Calculated properties

When EuAgTeF (P4/nmm) is calculated with HSE06, the calculated E$_g$ is 1.90 eV.